Simulation summary

Sr2TiRuO6 (I4/m), F substituting for O (6-fold site), 16.7% F; GGA-PBEsol; unit-cell parameter a 5.520 angstrom; c lattice constant 7.974 angstrom; mean dopant-site bond length (CN = 2) 2.138 angstrom; per-atom volume change ΔV/V$_{0}$ 2.540 %
AlBP$_{2}$ (Pmc2$_{1}$, No. 26); GGA-PBEsol; formation energy -0.30 eV per atom
Heusler MnNi$_{2}$Ge(110) slab (Fm$\bar{3}$m, No. 225), slab thickness = 8.1 Å; GGA-PBEsol; mean nearest-neighbor separation 2.434 angstrom; distance between the top and bottom atomic planes of the slab 6.367 angstrom; shortest interatomic distance 2.391 angstrom
thallium arsenic selenide(11$\bar{2}$0) slab (R3m, No. 160), slab thickness = 9.8 Å; GGA-PBEsol; mean nearest-neighbor separation 2.663 angstrom; distance between the top and bottom atomic planes of the slab 8.553 angstrom; shortest interatomic distance 2.378 angstrom